Simulation summary

crystal  space group  case  experiment  functional  remark  result
Al3Ga3PN5  P1  -  -  GGA-PBE  doubtful: it includes the strain energy of another functional's geometry  ΔH_mix relative to Ga6PN5 (Cm) and Al6PN5 (Cm) 3.738 meV/atom
SnSSe  P3m1  2D form, 3 layers thick  -  HSE06@PBE  -  calculated lowest direct bandgap 1.740 eV
hcp Cu(10-10) surface  -  10.9 Å thin film  Cu (Fm-3m): mean surface energy = 1.67 J/m²  GGA-PBE  doubtful: it includes the strain energy of another functional's geometry  E_surf 1.7 J/m2
BiSbSeTe2  R3m  -  -  LDA  -  B_0 46 GPa
TiO2  P3121  substitutional hafnium impurity at the titanium site, 1 in every 9 substituted  undoped TiO2 (anatase, I41/amd): band gap = 3.2 eV (bulk value)  HSE  -  calculated largest energy gap near the Fermi level 5.116 eV; calculated energy separation between the highest filled and lowest empty states 5.116 eV
PbSi2  P3m1  (11-20) surface, 6.3 Å film  -  RPBE  -  electronic DOS in a window of about ±0.2 eV centered on the Fermi energy 0.331 states/eV per atom
VWS4  P-6m2  neutral sulfur on the tungsten site, 24 atoms per supercell, pure elements as reference  -  PBE+D3(BJ)  -  ΔE_f 5.7 eV
zinc-blende CdS(110) surface  F-43m  12.6 Å thin film  CdS (phase not stated): ionisation energy = 6.7 eV (single crystal, (110) face, 1x1 surface)  GGA-PBE  -  IP 6.0 eV
CsCd4As3  R-3m  neutral cadmium vacancy (4-fold site), 32 atoms per supercell, pure elements as reference  -  SevenNet-0 (machine-learned potential)  -  ΔE_f 0.6 eV
In2AlN2As  Pm  -  -  PBE+D3(BJ)  -  electronic DOS in a window of about ±0.4 eV centered on the Fermi energy 0.116 states/eV per atom
geikielite (MgTiO3)  R-3  (11-20)-oriented surface, 10.2 Å thin film  -  GGA-PBE  -  IP 6.8 eV
NiO  I4/mmm  Fe substituting for Ni, under +2.4% of biaxial strain in the (001) plane, 25% Fe  -  WC  not the ground state  electronic DOS in a window of about ±0.4 eV centered on the Fermi energy 1.047 states/eV per atom; DOS spin polarization near E_F -48.32 %; net spin magnetisation per cell 8.032 μ_B; maximum spin magnetic moment on a single atom 3.528 μ_B
Mo3B2  P4/mbm  (100) surface, 9.0 Å film  -  GGA-PBE  -  mean nearest-neighbor separation 2.124 Å; distance between the top and bottom atomic planes of the slab 7.711 Å; min. internuclear distance 1.791 Å
Mg2PCl  P3m1  -  -  HSE06@PBE  -  calculated largest energy gap near the Fermi level 2.556 eV; calculated energy separation between the highest filled and lowest empty states 2.556 eV
ZrPtS2Se2  -  2D form  -  LAK  -  calculated largest energy gap near the Fermi level 1.130 eV; calculated energy separation between the highest filled and lowest empty states 1.130 eV
YAlN2(11-20) surface  P3m1  5.2 Å thin film  -  GGA-PBEsol  -  mean nearest-neighbor separation 1.934 Å; distance between the top and bottom atomic planes of the slab 3.775 Å; min. internuclear distance 1.817 Å